Computed values

r2SCAN+rVV10 run on OH-terminated α-cristobalite SiO2(101) with 4.9 single Si-OH groups per nm², band of the bend of OH bonded to Si (mixed with the Si-O stretch of O bonded to B and Si; Si-O stretch of OH bonded to Si; 2 modes per cell) at the reacting site after the step O-H* + BCl3 → O-BCl2* + HCl, slab model with a cell area of 1.6 nm² (remark: the product may have lower forms) finished: share of the named motion in the band = 34 %
r2SCAN+rVV10 run on Ru(0001) + 1/4 ML O (hcp hollows, 2×2), band of the scissor of CH2 bonded to C and two Ru (mixed with the antisymmetric deformation of CH3 bonded to C; one mode per cell) at the reacting site after the step ZnEt2 → ZnEt* + Et*, slab model with a cell area of 1.0 nm² (remark: the product may have lower forms) finished: share of the named motion in the band = 61 %
r2SCAN+rVV10 run on bare Ir(111), band of the rock of CH3 bonded to C (mixed with the wag of CH2 bonded to C and Ir; the 2nd highest in wavenumber of 3 such; 2 modes per cell) at the reacting site after the step ZnEt* → Zn* + Et* (earlier: ZnEt2 dissociates at its bond to Et), 1.0 nm² cell (remark: noisy force constants; the product may have lower forms) finished: share of the named motion in the band = 67 %
r2SCAN+rVV10 run on bare Rh(111), band of the rock of CH2 bonded to C and Zn (one mode per cell) at the reacting site after the step ZnEt2 → ZnEt* + Et*, 1.0 nm² cell (remark: the product may have lower forms) finished: share of the named motion in the band = 63 %
r2SCAN+rVV10 run on Si(100)-(2×1) with the dangling bond of each dimer atom saturated by H, band of the skeletal bend at C bonded to two C and Si (mixed with the skeletal bend at CH bonded to two C; one mode per cell) at the reacting site after the step Si-H* + SiPh(OMe)3 → Si-SiPh(OMe)2* + MeOH, slab model with a cell area of 1.2 nm² (remark: the product may have lower forms) finished: share of the named motion in the band = 25 %
r2SCAN+rVV10 run on (0001) face of 4H-SiC with each surface silicon capped by a single OH group, band of the rock of CH3 bonded to Si (mixed with the antisymmetric Si-C stretch of CH3 bonded to Si; Si-C stretch of CH3 bonded to Si; the 3rd highest in wavenumber of 3 such; 2 modes per cell) at the reacting site after the step O-H* + SiMe3(NMe2) → O-SiMe3* + HNMe2, slab model with a cell area of 1.0 nm² (remark: an idealized termination; the product may have lower forms) finished: share of the named motion in the band = 56 %
r2SCAN+rVV10 run on bare Cu(111), band of the rock of CH3 bonded to N (the highest in wavenumber of 3 such; one mode per cell) at the reacting site after the step SiMe3(NMe2) → SiMe3* + NMe2*, 0.9 nm² cell (remark: the product may have lower forms) finished: share of the named motion in the band = 78 %
r2SCAN+rVV10 run on amorphous InGaZnO4 with 6.9 OH per nm², band of the rock of SiH2 bonded to two O (mixed with the skeletal bend at SiH2 bonded to two O; one mode per cell) at the reacting site after the step O-SiH2(NEt2)* + H2O → O-SiH2(OH)* + HNEt2 (earlier: SiH2(NEt2)2 binds at O-H and loses NEt2 as HNEt2), 1.2 nm² cell (remark: one small patch, and a learned potential made the glass; the product may have lower forms) finished: share of the named motion in the band = 56 %
r2SCAN+rVV10 run on bare α-Al2O3(0001), band of the umbrella of CH3 bonded to N (3 modes per cell) at the reacting site after the step SiMe2(NMe2)2 → SiMe2(NMe2)* + NMe2*, 1.4 nm² cell (remark: other bonds also changed, which the equation doesn't show; the product may have lower forms) finished: share of the named motion in the band = 76 %
r2SCAN+rVV10 run on Mo(110) (clean), band of the rock of CH3 bonded to Mo and Si (mixed with the rock of CH3 bonded to Si; the higher in wavenumber of 2 such; one mode per cell) at the reacting site before the step F* + SiMe3* → SiMe3F (earlier: SiMe3F dissociates at its bond to F), slab model with a cell area of 1.1 nm² finished: share of the named motion in the band = 61 %
r2SCAN+rVV10 run on a-Si3N4 surface (4.3 NH2 nm⁻², 4.3 NH nm⁻²), band of the scissor of NH2 bonded to Si (mixed with the scissor of NH2 bonded to Hf and Si; 3 modes per cell) at the reacting site after the step N-H* + HfCl4 → N-HfCl3* + HCl, slab model with a cell area of 1.2 nm² (remark: one small patch, and a learned potential made the glass; the product may have lower forms) finished: share of the named motion in the band = 64 %
r2SCAN+rVV10 run on bare Al(111), band of the twist of CH2 bonded to C and Ru (mixed with the rock of CH2 bonded to C and Ru; the lower in wavenumber of 2 such; one mode per cell) at the reacting site after the step Ru(dmbd)(CO)3 → Ru(dmbd)(CO)2* + CO* (dmbd = 2,3-dimethylbutadiene), 1.1 nm² cell (remark: the product may have lower forms) finished: share of the named motion in the band = 48 %
r2SCAN+rVV10 run on bare rutile SnO2(110), band of the Sn-O stretch of O bonded to Mo and two Sn (3 modes per cell) at the reacting site after the step MoO2Cl2 → MoO2Cl* + Cl*, slab model with a cell area of 1.3 nm² (remark: the product may have lower forms; less sure, as it couples to atoms that were held) finished: share of the named motion in the band = 40 %
r2SCAN+rVV10 run on NH2/H-terminated AlN(10-10) (one NH2 on each surface Al, one H on each surface N), band of the torsion of CH3 bonded to N (mixed with the skeletal bend at Hf bonded to five N; rock of CH3 bonded to N; one mode per cell) at the reacting site after the step N-H* + Hf(NMe2)4 → N-Hf(NMe2)3* + HNMe2, slab model with a cell area of 0.9 nm² (remark: noisy force constants; the product may have lower forms; less sure, as it couples to atoms that were held) finished: share of the named motion in the band = 42 %
r2SCAN+rVV10 run on NH2/H-terminated GaN(10-10) (one NH2 on each surface Ga, one H on each surface N), band of the rock of NH2 bonded to Ga (mixed with the wag of NH2 bonded to Ga and Hf; twist of NH2 bonded to Ga and Hf; the higher in wavenumber of 2 such; one mode per cell) at the reacting site after the step N-H* + HfCl4 → N-HfCl3* + HCl, slab model with a cell area of 1.0 nm² (remark: the product may have lower forms) finished: share of the named motion in the band = 35 %